heterostructure of monolayer MoS2 on polar monolayer CuInP2Se6, 2×2 on 1×1 cells, the polar layer strained to fit, the polar layer's dipole away from MoS2, which lies on its side without the Cu | HSE06 on r2SCAN+rVV10 geometries (remark: not checked against measurements) | valence band maximum relative to the vacuum above (at Γ in the supercell's folded zone): -6.352 eV | share of the valence band maximum on layer 1 from the bottom: 5 % | share of the valence band maximum on layer 2 from the bottom: 95 % | conduction band minimum relative to the vacuum above (at Γ in the supercell's folded zone): -4.216 eV | share of the conduction band minimum on layer 1 from the bottom: 98 % | share of the conduction band minimum on layer 2 from the bottom: 2 %
a parallel bilayer of BN in Ab Bc stacking, at -1% biaxial strain, sites lettered from the bottom, anions in capitals | HSE06 on r2SCAN+rVV10 geometries (remark: not checked against measurements) | valence band maximum relative to the vacuum above (at K): -6.474 eV | share of the valence band maximum on layer 1 from the bottom: 100 % | share of the valence band maximum on layer 2 from the bottom: 0.00 %
7-layer stack of H-MoTe2 in AbA BcB CaC AbA BcB CaC AbA stacking, sites lettered from the bottom, anions in capitals | LDA (remark: not checked against measurements) | valence band maximum relative to the vacuum above: -5.076 eV | conduction band minimum relative to the vacuum above: -4.533 eV
antiparallel bilayer of CdI2-type PbCl2 on InSe in AbbA CbA stacking, sites lettered from the bottom, anions in capitals, strained to a common lattice | rev-vdW-DF2 (remark: not checked against measurements) | valence band maximum relative to the vacuum above: -5.973 eV | conduction band minimum relative to the vacuum above: -4.768 eV
a 3-layer stack of WS2 in AbA CaC AcA stacking, sites lettered from the bottom, anions in capitals | r2SCAN+rVV10 (remark: not checked against measurements) | valence band maximum relative to the vacuum above (at Γ): -5.391 eV | share of the valence band maximum on layer 1 from the bottom: 26 % | share of the valence band maximum on layer 2 from the bottom: 56 % | share of the valence band maximum on layer 3 from the bottom: 18 % | conduction band minimum relative to the vacuum above (at 0.53 of the way from Γ to K): -4.012 eV | share of the conduction band minimum on layer 1 from the bottom: 16 %
a 3-layer stack of WSe2 in AbA BcB CaC stacking, sites lettered from the bottom, anions in capitals | HSE06 on r2SCAN+rVV10 geometries (remark: not checked against measurements) | valence band maximum relative to the vacuum above (at Γ): -5.348 eV | share of the valence band maximum on layer 1 from the bottom: 16 % | share of the valence band maximum on layer 2 from the bottom: 58 % | share of the valence band maximum on layer 3 from the bottom: 26 % | conduction band minimum relative to the vacuum above (at 0.53 of the way from Γ to K): -3.577 eV | share of the conduction band minimum on layer 1 from the bottom: 36 %
two-dimensional SnSe monolayer with the SnS-type lattice, at +4% strain along the armchair axis with the other axis held, relaxed from a polar start | LDA (remark: not checked against measurements) | valence band maximum relative to the vacuum above: -4.496 eV | conduction band minimum relative to the vacuum above: -3.796 eV
5-layer stack of MoS2 in AbA BcB CaC BcB CaC stacking, sites lettered from the bottom, anions in capitals | optB86b-vdW (remark: not checked against measurements) | valence band maximum relative to the vacuum above: -5.529 eV | conduction band minimum relative to the vacuum above: -4.557 eV
Ga2Se3 monolayer in the α-In2Se3 structural family, at -4% biaxial strain, relaxed from a polar start, fourfold metal below and sixfold above | LDA (remark: not checked against measurements) | valence band maximum relative to the vacuum above: -5.751 eV | conduction band minimum relative to the vacuum above: -4.967 eV
a stack of WSe2, MoSe2 and WSe2 (bottom to top) in AbA BcB CaC stacking, sites lettered from the bottom, anions in capitals, strained to a common lattice | rev-vdW-DF2 (remark: not checked against measurements) | valence band maximum relative to the vacuum above: -5.241 eV | conduction band minimum relative to the vacuum above: -4.155 eV
4-layer stack of InSe in AbbA CaaC AccA CbbC stacking, sites lettered from the bottom, anions in capitals | LDA (remark: not checked against measurements) | valence band maximum relative to the vacuum above: -5.570 eV | conduction band minimum relative to the vacuum above: -4.866 eV
vdW heterojunction of 1L SnS2 on 1L H-MoTe2 with antiparallel AbA-BaC stacking order, sites lettered from the bottom, anions in capitals, strained to a common lattice | HSE06 on r2SCAN+rVV10 geometries (remark: not checked against measurements) | valence band maximum relative to the vacuum above (at K): -5.354 eV | share of the valence band maximum on layer 1 from the bottom: 100 % | share of the valence band maximum on layer 2 from the bottom: 0.00 % | conduction band minimum relative to the vacuum above (at M): -4.855 eV | share of the conduction band minimum on layer 1 from the bottom: 4 % | share of the conduction band minimum on layer 2 from the bottom: 96 %
MoSe2 (bottom)/WSSe (top) bilayer with stacking sequence AbA CbC and S-W-Se planes in ascending order, sites lettered from the bottom, anions in capitals, strained to a common lattice | r2SCAN+rVV10 (remark: not checked against measurements) | valence band maximum relative to the vacuum above (at Γ): -4.776 eV | share of the valence band maximum on layer 1 from the bottom: 50 % | share of the valence band maximum on layer 2 from the bottom: 50 % | conduction band minimum relative to the vacuum above (at K): -3.641 eV | share of the conduction band minimum on layer 1 from the bottom: 0.00 % | share of the conduction band minimum on layer 2 from the bottom: 100 %
bilayer of WSSe (S-W-Se from the bottom) on MoSSe (S-Mo-Se from the bottom) in AbA CbC stacking, sites lettered from the bottom, anions in capitals, strained to a common lattice | rev-vdW-DF2 (remark: not checked against measurements) | valence band maximum relative to the vacuum above: -4.723 eV | conduction band minimum relative to the vacuum above: -3.565 eV
T-phase ZrSe2 homobilayer with parallel AA stacking, sites lettered from the bottom, anions in capitals | HSE06 on r2SCAN+rVV10 geometries (remark: not checked against measurements) | valence band maximum relative to the vacuum above (at Γ): -6.162 eV | share of the valence band maximum on layer 1 from the bottom: 50 % | share of the valence band maximum on layer 2 from the bottom: 50 % | conduction band minimum relative to the vacuum above (at M): -5.047 eV | share of the conduction band minimum on layer 1 from the bottom: 50 % | share of the conduction band minimum on layer 2 from the bottom: 50 %
AbA BcB CbC BaB polytype of 4-layer MoSe2, sites lettered from the bottom, anions in capitals | HSE06 on r2SCAN+rVV10 geometries (remark: not checked against measurements) | valence band maximum relative to the vacuum above (at Γ): -5.494 eV | share of the valence band maximum on layer 1 from the bottom: 7 % | share of the valence band maximum on layer 2 from the bottom: 35 % | share of the valence band maximum on layer 3 from the bottom: 44 % | share of the valence band maximum on layer 4 from the bottom: 14 % | conduction band minimum relative to the vacuum above (at 0.56 of the way from Γ to K): -3.953 eV
antiparallel bilayer of WSi2N4 in AbBcBbA CbBaBbC stacking, sites lettered from the bottom, anions in capitals | rev-vdW-DF2 (remark: not checked against measurements) | valence band maximum relative to the vacuum above: -5.321 eV | conduction band minimum relative to the vacuum above: -3.276 eV
monolayer HfS2 on monolayer GaS in antiparallel AbbA CbA stacking, sites lettered from the bottom, anions in capitals, strained to a common lattice | rev-vdW-DF2 with spin-orbit coupling (remark: not checked against measurements) | valence band maximum relative to the vacuum above (at 0.20 of the way from Γ to K): -6.311 eV | share of the valence band maximum on layer 1 from the bottom: 82 % | share of the valence band maximum on layer 2 from the bottom: 18 % | conduction band minimum relative to the vacuum above (at M): -5.378 eV | share of the conduction band minimum on layer 1 from the bottom: 1 % | share of the conduction band minimum on layer 2 from the bottom: 99 %
antiparallel bilayer of GaSe-type AlTe on InSe in AbbA BaaB stacking, sites lettered from the bottom, anions in capitals, strained to a common lattice | r2SCAN+rVV10 (remark: not checked against measurements) | valence band maximum relative to the vacuum above (at 0.19 of the way from Γ to K): -5.466 eV | share of the valence band maximum on layer 1 from the bottom: 23 % | share of the valence band maximum on layer 2 from the bottom: 77 % | conduction band minimum relative to the vacuum above (at Γ): -4.125 eV | share of the conduction band minimum on layer 1 from the bottom: 92 % | share of the conduction band minimum on layer 2 from the bottom: 8 %
two-dimensional GeS monolayer with the SnS-type lattice, at +4% strain along the zigzag axis with the other axis held, relaxed from a polar start | r2SCAN+rVV10 (remark: not checked against measurements) | valence band maximum relative to the vacuum above (at Γ): -5.356 eV | conduction band minimum relative to the vacuum above (at 0.77 of the way from Γ to Y): -3.228 eV
two-dimensional NbOCl2 monolayer with the NbOI2-type lattice, at +2% strain along the metal-oxygen chain axis with the other axis held, relaxed from a polar start | r2SCAN+rVV10 (remark: not checked against measurements) | valence band maximum relative to the vacuum above (at 0.75 of the way from X to S): -6.265 eV | conduction band minimum relative to the vacuum above (at Y): -4.989 eV
bilayer of WSSe (S-W-Se from the bottom) on WSSe (Se-W-S from the bottom) in AbA CbC stacking, sites lettered from the bottom, anions in capitals | rev-vdW-DF2 (remark: not checked against measurements) | valence band maximum relative to the vacuum above: -4.762 eV | conduction band minimum relative to the vacuum above: -3.635 eV
stack of α-In2Se3 (fourfold side down), α-In2Se3 (fourfold side up) and α-In2Se3 (fourfold side down) (bottom to top) in AbBcA BcAaB AbBcA stacking, sites lettered from the bottom, anions in capitals | HSE06 on r2SCAN+rVV10 geometries (remark: not checked against measurements) | valence band maximum relative to the vacuum above (at 0.33 of the way from Γ to M): -6.906 eV | share of the valence band maximum on layer 1 from the bottom: 50 % | share of the valence band maximum on layer 2 from the bottom: 50 % | share of the valence band maximum on layer 3 from the bottom: 0.00 % | conduction band minimum relative to the vacuum above (at Γ): -5.702 eV | share of the conduction band minimum on layer 1 from the bottom: 14 %
SnS2 (top)/HfS2 (bottom) bilayer with antiparallel alignment and AbC BaC stacking, sites lettered from the bottom, anions in capitals, strained to a common lattice | r2SCAN+rVV10 (remark: not checked against measurements) | valence band maximum relative to the vacuum above (at Γ): -6.785 eV | share of the valence band maximum on layer 1 from the bottom: 99 % | share of the valence band maximum on layer 2 from the bottom: 1 % | conduction band minimum relative to the vacuum above (at M): -5.255 eV | share of the conduction band minimum on layer 1 from the bottom: 52 % | share of the conduction band minimum on layer 2 from the bottom: 48 %
an α-In2Se3-type monolayer of Ga2S3, at +2% biaxial strain, relaxed from a polar start, fourfold metal below and sixfold above | r2SCAN+rVV10 (remark: not checked against measurements) | valence band maximum relative to the vacuum above (at 0.36 of the way from Γ to M): -7.274 eV | conduction band minimum relative to the vacuum above (at Γ): -5.209 eV
two-dimensional NbOBr2 monolayer with the NbOI2-type lattice, at -4% biaxial strain, relaxed from a polar start | HSE06 on r2SCAN+rVV10 geometries (remark: not checked against measurements; it has no polar well) | valence band maximum relative to the vacuum above (at S): -6.469 eV | conduction band minimum relative to the vacuum above (at Γ): -4.600 eV
bilayer of MoSSe (S-Mo-Se from the bottom) on MoSSe (Se-Mo-S from the bottom) in AbA CbC stacking, sites lettered from the bottom, anions in capitals | HSE06 on r2SCAN+rVV10 geometries (remark: not checked against measurements) | valence band maximum relative to the vacuum above (at Γ): -5.104 eV | share of the valence band maximum on layer 1 from the bottom: 50 % | share of the valence band maximum on layer 2 from the bottom: 50 % | conduction band minimum relative to the vacuum above (at K): -3.639 eV | share of the conduction band minimum on layer 1 from the bottom: 50 % | share of the conduction band minimum on layer 2 from the bottom: 50 %
an antiparallel bilayer of SnSe2 on ZrSe2 in AbC BaC stacking, sites lettered from the bottom, anions in capitals, strained to a common lattice | rev-vdW-DF2 (remark: not checked against measurements) | valence band maximum relative to the vacuum above: -5.890 eV | conduction band minimum relative to the vacuum above: -5.488 eV
an antiparallel bilayer of WSi2N4 on MoSi2N4 in AbBcBbA CbBaBbC stacking, sites lettered from the bottom, anions in capitals, strained to a common lattice | HSE06 on r2SCAN+rVV10 geometries (remark: not checked against measurements) | valence band maximum relative to the vacuum above (at Γ): -5.570 eV | share of the valence band maximum on layer 1 from the bottom: 2 % | share of the valence band maximum on layer 2 from the bottom: 98 % | conduction band minimum relative to the vacuum above (at K): -3.502 eV | share of the conduction band minimum on layer 1 from the bottom: 100 % | share of the conduction band minimum on layer 2 from the bottom: 0.00 %
Janus H-MoSTe monolayer (S-Mo-Te, Te facing up) on a single MoSe2 layer in AbA CaC registry, sites lettered from the bottom, anions in capitals, strained to a common lattice | LDA (remark: not checked against measurements) | valence band maximum relative to the vacuum above: -3.806 eV | conduction band minimum relative to the vacuum above: -3.550 eV
bilayer of GaSe-type In2SSe (S-In-In-Se from the bottom) on InSe in AbbA BccB stacking, sites lettered from the bottom, anions in capitals, strained to a common lattice | rev-vdW-DF2 (remark: not checked against measurements) | valence band maximum relative to the vacuum above: -5.813 eV | conduction band minimum relative to the vacuum above: -4.829 eV
monolayer H-MoTe2 on a polar monolayer of α-In2Se3-type Ga2S3, 1×1 on 1×1 cells, the polar layer strained to fit, the polar layer's dipole away from H-MoTe2, which lies on its sixfold side | HSE06 on r2SCAN+rVV10 geometries (remark: not checked against measurements) | valence band maximum relative to the vacuum above (at K): -5.218 eV | share of the valence band maximum on layer 1 from the bottom: 0.00 % | share of the valence band maximum on layer 2 from the bottom: 100 % | conduction band minimum relative to the vacuum above (at M): -4.614 eV | share of the conduction band minimum on layer 1 from the bottom: 96 % | share of the conduction band minimum on layer 2 from the bottom: 4 %